DFT results

Compound & Space group & System & Method & Remark & Substitutional energy [eV] \\
\hline
indium phosphide & - & Be(In) center, 1 in 16 & DFT-r2SCAN & doubtful & 0.93 \\
tungsten trioxide & Pbcm & N(O) center (site 1 of 3), 1 in 24 & DFT-HSE06 & - & 4.95 \\
LaAuGe & P-6m2 & Zn(Ge) center, 1 in 12 & DFT-PBEsol & - & 0.69 \\
Ca2Zn3In & Cm & Hg(In) center, 1 in 4 & DFT-PBEsol & - & -0.16 \\
ordered Ge0.75Si0.25 & P3m1 & As(Si) center (site 1 of 4), 1 in 12 & PET-OMat-S (machine-learned potential) & - & 0.27 \\
ZrIrAs & P31m & Ge(As) center (next to 3 Ir and 6 Zr), 1 in 9 & MS-B86bl & doubtful: it includes the strain energy of another functional's geometry & -0.15 \\
La5Pb3C & P63/mcm & N(C) center, 1 in 4 & MACE-MPA-0 (machine-learned potential) & - & -2.63 \\
HfWSi & Pnma & C(Si) center, 1 in 8 & SCAN+rVV10 & doubtful: it includes the strain energy of another functional's geometry & 2.11 \\
La5B2N4O2 & P-1 & S(O) center, 1 in 4 & DFT-PBEsol & - & 2.14 \\
CoAgAl3 & P3m1 & Ga(Al) center (8-fold site), 1 in 18 & PET-OMAD-S (machine-learned potential) & - & 0.17 \\
Nb3N & Pnma & Ti(Nb) center (14-fold site), 1 in 24 & DFT-r2SCAN & - & -0.32 \\
Ti3SiO & Cmcm & F(O) center, 1 in 6 & DFT-HSE06 & doubtful: it includes the strain energy of another functional's geometry & 2.25 \\
TiNb3B4 & Pmm2 & S(B) center (site 4 of 4), 1 in 16 & r2SCAN+SOC & doubtful: it includes the strain energy of another functional's geometry & 0.56 \\
InAl4PAs4 & Imm2 & Ga(Al) center (site 2 of 4), 1 in 20 & DFT-r2SCAN & - & 0.37 \\
Ti$_{2}$Rh & #139 & K atom occupying a Ti lattice site, 1 out of 18 & PET-OMat-S (machine-learned potential) & - & 5.35 \\
KYIn2Cl6 & R3 & Ti(Y) center, 1 in 4 & DFT-HSE06 & doubtful: it includes the strain energy of another functional's geometry & 2.75 \\
Pd2NiSn4 & R-3m & Sb(Sn) center (7-fold site), 1 in 16 & r2SCAN+SOC & - & 0.18 \\
magnesium metasilicate post-perovskite & - & Ag(Si) center, 1 in 6 & DFT-PBEsol & - & 9.65 \\
Ba2Pd6AlAs & R-3m & In substituting for Al, 1 in 4 & WC & doubtful: it includes the strain energy of another functional's geometry & 0.88 \\
Ti2CN & P3m1 & Mo(Ti) center (site 1 of 6), 1 in 24 & PET-OMat-S (machine-learned potential) & - & 2.27 \\
wurtzite-derived zinc titanium nitride & - & vanadium atom occupying a titanium lattice site, 1 in 8 & PET-OMat-S (machine-learned potential) & - & 1.31 \\
K2NbSnO6 & Fm-3m & Ga(Sn) center, 1 in 4 & PET-OMat-S (machine-learned potential) & - & 1.62 \\
ScTiCu4GaAl & P4/mmm & Sn substituting for Al, 1 in 4 & r2SCAN+SOC & doubtful: it includes the strain energy of another functional's geometry & 0.85 \\
K2N2F & P-1 & P(N) center, 1 in 14 & DFT-r2SCAN & - & 0.44 \\
TiIr3 & P63/mmc & Nb(Ti) center, 1 in 6 & r2SCAN+SOC & - & 0.20 \\
LiP & P21/c & Te substituting for P (4-fold site), 1 in 32 & MS1 & doubtful: it includes the strain energy of another functional's geometry & 1.29 \\
TaTi5C4Si2 & P-3m1 & Hf substituting for Ti (site 1 of 3), 1 in 20 & r2SCAN+SOC & doubtful: it includes the strain energy of another functional's geometry & 0.18 \\
Hf4MoPd & P4/mmm & Y(Hf) center (next to 9 Hf, 1 Mo and 4 Pd), 1 in 16 & r2SCAN+SOC & doubtful: it includes the strain energy of another functional's geometry & 0.33 \\
benitoite-type BaSi4O9 & - & Zn(Si) center (6-fold site), 1 in 8 & r2SCAN+D3(BJ)-ATM & - & 8.70 \\
AgCd2GaS2Se2 & Pm & Zn(Ga) center, 1 in 4 & DFT (LDA) & doubtful: it includes the strain energy of another functional's geometry & -0.19 \\
InGa3Al2N6 & P31m & C(N) center (next to 1 Al and 3 Ga), 1 in 18 & r2SCAN+D4 & doubtful: it includes the strain energy of another functional's geometry & 4.22 \\
MgNi2In & P4/mmm & Cu substituting for Mg, 1 in 8 & DFT-r2SCAN & - & 0.67 \\